First-principles data

compound	symmetry	case	functional	remark	result
anatase TiO2	I41/amd	P on O's site, in the growth that favours it most, with chemical potentials relative to the elements of -0.02 eV for P and -3.69 eV for O	r2SCAN with HSE06 band edges	an unsure finite-size correction; not checked against measurements	formation energy in the +7 charge state with the Fermi level at the valence band maximum -19.99 eV; formation energy in the +6 charge state with the Fermi level at the valence band maximum -16.48 eV; ΔHf (EF = E_VBM + Eg/2) -7.28 eV
gas-phase dissociative ionization e⁻ + AlMePh → AlMe + Ph⁺ + 2 e⁻	-	-	B2GP-PLYP-D3(BJ)//ωB97X-D3(BJ)	not checked against measurements	thermochemical reaction threshold ΔE(0 K) 10.58 eV